Calculated properties

substrate-free Hf₀.₅Zr₀.₅O₂ film 5 cation layers thick, cut parallel to the (1̄11) plane of the monoclinic P21/c crystal, Hf and Zr in alternate planes, at -1.5% biaxial strain, bare by r2SCAN+rVV10 (remark: not checked against measurements) => avg. bond length (cation layer no. 1 from the higher-vacuum-level surface) 2.104 Å, avg. bond length (cation layer no. 2 from the higher-vacuum-level surface) 2.123 Å, avg. bond length (cation layer no. 3 from the higher-vacuum-level surface) 2.123 Å, avg. bond length (cation layer no. 4 from the higher-vacuum-level surface) 2.123 Å, avg. bond length (cation layer no. 5 from the higher-vacuum-level surface) 2.102 Å
substrate-free ZrO₂ film 3 cation layers thick, cut parallel to the (1̄11) plane of the monoclinic P21/c crystal, bare by r2SCAN+rVV10 (remark: not checked against measurements) => mean bond length in cation plane 1 from each surface, averaged over both sides 2.122 Å, mean bond length in cation plane 2 from each surface, averaged over both sides 2.144 Å
slab model of the orthorhombic Pca21 HfO₂ (110) surface (free-standing, 8 cation layers), polar axis c, with 3 × (O replaced by 2 F) on each face per 36 Å² cell by r2SCAN+rVV10 (remark: not checked against measurements; it may have no barrier to the lower form; only metastable) => mean bond length in cation plane 1 from each surface, averaged over both sides 2.045 Å, mean bond length in cation plane 2 from each surface, averaged over both sides 2.131 Å, mean bond length in cation plane 3 from each surface, averaged over both sides 2.130 Å, mean bond length in cation plane 4 from each surface, averaged over both sides 2.123 Å